surface reaction RhF6_ads → RhF5_ads + F_ads on single-crystal Rh(111) by RPBE//rev-vdW-DF2 (remark: this method puts whole depositions too far uphill) => reaction energy with each species adsorbed separately -0.67 eV
Ca-doped polar orthorhombic HfO2 (Pca2₁) with Ca on 3.12% of cation sites and charge-compensating vacancies on 1.56% of O sites, (001) film, -1% biaxial strain, Hf31CaO63 SQS cell, single domain, axis 1 = long axis, axis 3 ∥ P (fluorite reference) by DFT-PBEsol (remark: not checked against measurements) => substrate-clamped piezoelectric constant d33,f in the out-of-plane direction -2.39 pm/V
Mo(110)-(2×1) with 0.5 ML of O in threefold hollow sites, C atom (bonded to 3 H and C; C-C 1.53 Å) of intact adsorbed GaEt3, 0.89 nm⁻² coverage by r2SCAN+rVV10 (remark: at best metastable, as a reacted form is lower) => length of the shortest carbon–hydrogen bond 1.09 Å, longest C–H bond 1.10 Å, height h above the top non-H atom of the adsorbate-free slab 2.8 Å
SiO2 on the polar faces of 4H-SiC, C atom (bonded to 1 F at 1.33 Å and 3 Si at 1.99 to 2.03 Å; bonded to the added F; 0.4 Å into the amorphous SiO2 from the interface at the Si face (0001) of 4H-SiC) at a C dangling bond (backed by three Si, a C adatom over a second-layer C) with added F (charge 0; 1.1 Å into the amorphous SiO2 from the interface at the Si face (0001) of 4H-SiC) in a stack by HSE06 ΔSCF (remark: atoms' shifts narrowly missed their lab check; one small model of the interface; includes this model's interface dipole) => C 1s BE shift (reference: mean peak position inside defect-free 4H-SiC) 2.48 eV
amorphous Al2O3 surface with 7.2 OH groups per nm² after Ru(tmm)(CO)3 reacts with O-H* to form O-Ru(CO)3(tmm·H)*, reaction Ru(CO)3(tmm·H)* + H2 → Ru(CO)2(tmm·H)(H2)* + CO, 1.11 nm² supercell, gas pressure 10 Pa by transition-state theory on r2SCAN+rVV10 (remark: not checked against measurements; a higher saddle may lie on the way; a lower path may exist; one patch of a glass that a learned potential made; the ligand could probably leave far faster unaided; the precursor's own reaction is doubtful; the saddle covers only part of the step; the saddle may be that of another motion; the slab has a lower form; with estimated vibrations) => lg(r_net / s⁻¹) per site, competing pathways excluded, T = 150 °C -11.1, lg(r_net / s⁻¹) per site, competing pathways excluded, T = 250 °C -7.8, lg(r_net / s⁻¹) per site, competing pathways excluded, T = 350 °C -5.5, lg(r_net / s⁻¹) per site, competing pathways excluded, T = 450 °C -3.9
gas-phase bond fission of GeH(OH)2 yielding Ge(OH)2 + H by B2GP-PLYP-D3(BJ)//ωB97X-D3(BJ) (remark: not checked against measurements) => 0 K bond dissociation energy 1.02 eV
amorphous InGaZnO4 of low density (4.75 g/cm³), O atom (bonded to 1 Ga and 3 Zn; to 1 In and 2 Zn without the defect; 3.80 Å from the defect) at interstitial H (charge -1; as a hydroxyl; nearest metals Zn at 2.4 Å, In at 2.7 Å, Ga at 3.0 Å, Zn at 3.4 Å and Zn at 4.0 Å) by HSE06 on r2SCAN geometries (remark: such values missed their lab check; a learned potential made the glass; metals trap two of the electrons, and in HSE06 such forms are almost never as stable as charge +1; includes a lasting rearrangement of the glass) => C_Q (e²qQ/h) of ¹⁷O 3.89 MHz
Rb5Cd2Tl11 in Amm2, r2SCAN structure, axes a < c < b by hybrid DFT (HSE06) (remark: it may really have a gap in this method) => Sharvin conductance per unit area through the (001) plane 0.0304 ×10¹⁵ S/m², Sharvin conductance per unit area through the (100) plane 0.227 ×10¹⁵ S/m², Sharvin conductance per unit area through the (010) plane 0.0414 ×10¹⁵ S/m², Sharvin conductance per unit area through the (110) plane 0.217 ×10¹⁵ S/m², Sharvin conductance per unit area through the (101) plane 0.209 ×10¹⁵ S/m², Sharvin conductance per unit area through the (011) plane 0.0344 ×10¹⁵ S/m²
cubic indium monophosphide (InP) in F-43m, coherent (111) twin boundary, rotational twin, 3% compressive strain normal to the plane, including the work against the corresponding constant stress, periodic images 36 Å apart by HSE06 on r2SCAN geometries (remark: not checked against measurements; a shift away from the gap comes only from the repetition) => calculated BGN -0.018 eV, valence band edge shift with respect to the perfect crystal -0.006 eV, conduction band offset relative to the perfect crystal (positive upward) 0.012 eV
pristine iridium (111) substrate, C atom (bonded to 3 H, and to Ir of the surface) of intact adsorbed CH3, 0.98 nm⁻² coverage by RPBE ΔSCF on r2SCAN+rVV10 geometries (remark: not checked against measurements) => shift in C 1s core ionisation energy (binding energy plus adsorbate-free surface work function) relative to carbon attached to 4 H in CH4 gas -2.83 eV
an O vacancy near the interface of amorphous HfO2 on amorphous SiO2, 0.3 Å into the amorphous HfO2 from interface 1 by hybrid DFT (HSE06) (remark: one site in one model; a lower structure may be missing; this method missed its lab check) => (+2/0) charge transition level above the a-HfO2 VBM 3.16 eV
gas-phase reaction Pt(CH3)2(cod) → Pt(cyclo[CH2CH2CHCHCH2CHCHCH])(CH3) + CH4, cod: 1,5-cyclooctadiene by RPBE//PBE0-D3(BJ) (remark: not checked against measurements) => 298 K enthalpy of reaction 54.2 kJ/mol
Ru(0001)-p(2×2)-O (θ = 1/4, hcp sites), F atom (bonded to Ru of the surface) of intact adsorbed ClF3, 0.99 nm⁻² coverage by PBEsol ΔSCF on r2SCAN+rVV10 geometries (remark: not checked against measurements; partly dissociated, with a bond stretched by over 18%; at best metastable, as a reacted form is lower) => ΔEB(F 1s) vs. ClF3(g) (F bound to Cl, 1.71 Å from its heavy neighbor) after adding the work function Φ of the adsorbate-free surface -4.36 eV
a-InGaZnO (In:Ga:Zn = 2:2:1), O atom (bonded to 2 In and 2 Ga; 3.13 Å from the defect) at interstitial H (charge -1; as H on metal; nearest metals In at 1.8 Å, In at 2.1 Å, Ga at 3.3 Å, Zn at 3.4 Å and In at 3.6 Å) by LAK on r2SCAN geometries (remark: such values missed their lab check; a learned potential made the glass; usually not the lowest form at this charge) => C_Q (e²qQ/h) of ¹⁷O -2.99 MHz
wz-AlN with a cation-site Dy concentration of 25%, σ = 0, monodomain, single SQS configuration, Al36Dy12N48 by DFT-PBEsol (remark: not checked against measurements) => C11 271 GPa, C12 130 GPa, C13 117 GPa, C33 246 GPa, C44 79 GPa
Au in Fm-3m, jump of one solute Ta atom into a neighboring Au vacancy, 2.92 Å jump with fractional vector 0, 0.5, 0.5 by DFT-PBEsol (remark: not checked against measurements; may depend on the cell's size) => migration barrier 1.55 eV
amorphous HfO2 surface bearing 6.7 OH groups per nm², reaction OH* + toluidine → C7H8N* + H2O (toluidine = p-toluidine), 1.19 nm² supercell, gas pressure 10 Pa by transition-state theory on ωB97M-V//r2SCAN+rVV10 (remark: not checked against measurements; one patch of a glass that a learned potential made; with estimated vibrations) => activation energy from the local Arrhenius slope for gaseous product desorption at 250 °C 0.86 eV, log10 of the desorption rate constant of the gaseous product in s⁻¹ at 250 °C 8.3
a-InGaZnO (In:Ga:Zn = 1:1:2), O atom (bonded to 1 In and 3 Zn; 3.17 Å from the defect) at interstitial H (charge -1; as a hydroxyl; nearest metals Zn at 2.4 Å, Zn at 2.5 Å, Zn at 2.6 Å, In at 2.8 Å and Zn at 3.1 Å) by DFT (r2SCAN) (remark: such values missed their lab check; a learned potential made the glass; it may ionize in a larger cell; metals trap two of the electrons, and in HSE06 such forms are almost never as stable as charge +1) => C_Q (e²qQ/h) of ¹⁷O -2.34 MHz, quadrupolar asymmetry parameter ηQ 0.28
amorphous indium-zinc oxide (1:3 In:Zn), O atom (bonded to 1 In and 3 Zn; 1.91 Å from the defect) at interstitial H (charge -1; as a hydroxyl; nearest metals Zn at 2.4 Å, Zn at 2.5 Å, Zn at 2.6 Å, Zn at 2.6 Å and Zn at 2.7 Å) by DFT (r2SCAN) (remark: such values missed their lab check; a learned potential made the glass; it may ionize in a larger cell; metals trap two of the electrons, and in HSE06 such forms are almost never as stable as charge +1) => C_Q (e²qQ/h) of ¹⁷O 1.98 MHz, quadrupolar asymmetry parameter ηQ 0.71
gaseous IrHCl3, name: trichlorohydridoiridium by ωB97M-V//ωB97X-D3(BJ) (remark: spin-contaminated) => cation relaxation energy (E_relaxed − E_neutral geometry) -0.55 eV
amorphous indium-gallium oxide (1:1 In:Ga), O atom (bonded to 1 In and 2 Ga at 1.83 to 2.16 Å), undefected host, quenched structure no. 4 by HSE06 on r2SCAN geometries (remark: such values missed their lab check; a learned potential made the glass) => C_Q (e²qQ/h) of ¹⁷O 6.05 MHz
gaseous CoCp(NH3), name: ammine(cyclopentadienyl)cobalt by ωB97M-V//ωB97X-D3(BJ) (remark: not checked against measurements; a structure keeps a stray imaginary mode; the ion is at best metastable) => VDE of the anionic complex of weakly interacting fragments 1.03 eV
tetragonal moly disilicide (MoSi2) in I4/mmm, Ge replacing Mo at a stacking fault with (110) fault plane, 1/4[1-11] translation across the fault plane by PBEsol on r2SCAN geometries (remark: not checked against measurements) => segregation energy at the site closest to the fault plane (negative = bound) -0.147 eV, segregation energy at the lowest-energy site near the fault (negative = bound) -0.281 eV
the gas-phase ion-pair formation e⁻ + Al(SiCl3)Cl2 → Al(SiCl3)Cl⁺ + Cl⁻ + e⁻ by ωB97M-V//ωB97X-D3(BJ) (remark: not checked against measurements) => thermochemical threshold at 0 K 8.47 eV